Within LDA, the MgPtIn(100) surface (I4mm) (5.2 Å film) is found to have an average DOS within approximately ±0.2 eV of the Fermi level of 0.408 states/eV per atom.
The (100) surface of CdSnZn2Te4 (I-4) (16.3 Å film) was studied in HISS+SOC, where its valence band maximum below the vacuum level equals 5.70 eV.
An ultrathin sheet of PtSSe (Cm) (1 layer) was studied in r2SCAN+D3(BJ) (remark: doubtful), where its E_vac − E_CBM equals 4.35 eV.
Within r2SCAN+D3(BJ)-ATM, the neutral point defect Vac_O (next to 1 Li and 1 Nb) in LiBa3Nb2O9 (P-3m1) (30-atom cell, from the pure elements) is found to have an energy of formation of -0.51 eV.
Within PBEsol, the PbNbF6(001) surface (Fm-3m) (8.8 Å film) (remark: doubtful: a missing or small moment may come from starting with too little spin, or none) is found to have a calculated energy band gap of 0.00 eV.
A neutral O interstitial in Nb5Au2 (I4/mmm) (35-atom cell) was studied in optB88-vdW, where its average DOS within approximately ±0.4 eV of the Fermi level equals 0.844 states/eV per atom.
Within LDA, the neutral point defect Vac_P in a sheet of ZnPS3 (30-atom cell, from the pure elements) (remark: doubtful: it includes the strain energy of another functional's geometry) is found to have an energy of formation of 2.33 eV.
The neutral point defect Vac_Ba in Ba2PI (R-3m) (28-atom cell, from the pure elements) was studied in PBEsol, where its energy of formation equals 4.69 eV.